Computed values

- monoclinic BaNdReN$_{4}$ (space group P2$_{1}$/m): r²SCAN shifted to the HSE06 gap static index of refraction (electronic only) 2.37, high-frequency relative permittivity 5.60, index of refraction n for 589 nm light 2.48, optical birefringence (λ → ∞) 0.099, birefringence at 589 nm 0.105, Abbe no. 15
- C7H11NO7 (space group P21): r²SCAN+rVV10 shifted to the HSE06 gap static index of refraction (electronic only) 1.64, high-frequency relative permittivity 2.68, index of refraction n for 589 nm light 1.66, optical birefringence (λ → ∞) 0.283, birefringence at 589 nm 0.313, Abbe no. 37
- monoclinic Ag$_{3}$TcBr$_{7}$ (space group Cm): r²SCAN+rVV10 shifted to the HSE06 gap static index of refraction (electronic only) 2.36, high-frequency relative permittivity 5.58, index of refraction n for 589 nm light 3.04, optical birefringence (λ → ∞) 0.151, birefringence at 589 nm 0.497, lowest photon energy with direct absorption coefficient α$_{dir}$ ≥ 1 μm⁻¹ 2.00 eV
- triclinic C$_{16}$H$_{9}$MnO$_{6}$ (space group P$\bar{1}$): r²SCAN+rVV10 shifted to the HSE06 gap static index of refraction (electronic only) 1.84, high-frequency relative permittivity 3.38, index of refraction n for 589 nm light 1.90, optical birefringence (λ → ∞) 0.189, birefringence at 589 nm 0.215, Abbe no. 18
- tetragonal Sr$_{4}$Se$_{3}$S (space group P4/mmm): r²SCAN+rVV10 shifted to the HSE06 gap static index of refraction (electronic only) 2.15, high-frequency relative permittivity 4.62, index of refraction n for 589 nm light 2.25, optical birefringence (λ → ∞) 0.001, birefringence at 589 nm 0.001, Abbe no. 15
- NiTc2O8 (space group C2/m): r²SCAN+U+rVV10 shifted to the HSE06 gap static index of refraction (electronic only) 2.11, high-frequency relative permittivity 4.43, index of refraction n for 589 nm light 2.19, optical birefringence (λ → ∞) 0.225, birefringence at 589 nm 0.252, Abbe no. 18
- monoclinic Te$_{2}$O$_{5}$ (space group P2$_{1}$): r²SCAN shifted to the HSE06 gap static index of refraction (electronic only) 2.04, high-frequency relative permittivity 4.17, index of refraction n for 589 nm light 2.12, optical birefringence (λ → ∞) 0.168, birefringence at 589 nm 0.204, Abbe no. 18
- monoclinic Sr$_{5}$Ca$_{3}$Mn$_{7}$TiO$_{24}$ (space group Cm): r²SCAN+U shifted to the HSE06 gap static index of refraction (electronic only) 2.55, high-frequency relative permittivity 6.50, index of refraction n for 589 nm light 2.90, optical birefringence (λ → ∞) 0.016, birefringence at 589 nm 0.031, lowest photon energy with direct absorption coefficient α$_{dir}$ ≥ 1 μm⁻¹ 2.34 eV
- monoclinic K$_{2}$Tl$_{3}$Cl$_{5}$ (space group C2/m): r²SCAN+rVV10 shifted to the HSE06 gap static index of refraction (electronic only) 1.91, high-frequency relative permittivity 3.65, index of refraction n for 589 nm light 1.98, optical birefringence (λ → ∞) 0.093, birefringence at 589 nm 0.098, Abbe no. 18
- rhombohedral K$_{2}$AgIrBr$_{6}$ (space group R$\bar{3}$): r²SCAN+rVV10 shifted to the HSE06 gap static index of refraction (electronic only) 2.18, high-frequency relative permittivity 4.74, index of refraction n for 589 nm light 2.36, optical birefringence (λ → ∞) 0.013, birefringence at 589 nm 0.004, lowest photon energy with direct absorption coefficient α$_{dir}$ ≥ 1 μm⁻¹ 2.45 eV
- monoclinic BaTeCl$_{6}$ (space group C2/m): r²SCAN shifted to the HSE06 gap + SOC static index of refraction (electronic only) 2.23, high-frequency relative permittivity 4.97, index of refraction n for 589 nm light 2.47, optical birefringence (λ → ∞) 0.172, birefringence at 589 nm 0.205, lowest photon energy with direct absorption coefficient α$_{dir}$ ≥ 1 μm⁻¹ 2.45 eV
- tetragonal CaAg$_{5}$F$_{8}$ (space group I$\bar{4}$): r²SCAN shifted to the HSE06 gap static index of refraction (electronic only) 2.07, high-frequency relative permittivity 4.30, index of refraction n for 589 nm light 1.62, optical birefringence (λ → ∞) 0.370, birefringence at 589 nm 0.156, lowest photon energy with direct absorption coefficient α$_{dir}$ ≥ 1 μm⁻¹ 1.75 eV